compound & theory & remark & result \\
\hline
TiAl(101) coating on rutile-type SnO2(110) & r2SCAN+rVV10 with HSE06 band edges & - & electron injection barrier -0.55 eV \\
Ge covered by a-Sc0.9Al0.1O1.5 & dielectric-dependent PBE0 & a learned potential made the glass; this method failed its lab check & calculated Eg of the dielectric 5.959 eV \\
CaCrO4(100)/Ba2ZnAs2(010) & r2SCAN+rVV10 & - & interfacial work of separation 0.87 J/m²; minimum interfacial distance 2.73 Å; interfacial dipole shift 2.36 eV \\
SnSe(010) (Cmcm) grown on Sc2O2S(0001) & r2SCAN+rVV10 with HSE06 band edges & - & Ev(SnSe) - Ev(Sc2O2S) 1.40 eV; Ec(SnSe) - Ec(Sc2O2S) -1.35 eV \\